Calculated properties

We ran PBEsol on HSE06 geometries on a vacancy of Ge in zinc-blende SiGe in F-43m (an ordered alloy, charge -3, spin 1/2, about C2v symmetry, nucleus: Ge with 4 Si at 2.40 to 2.47 Å, 2.47 Å from the atom with the most spin, mean of 4 alike) (remark: a lower, rearranged state exists; the state is in doubt) and found that its local spin population from Voronoi analysis is 0.013 electrons.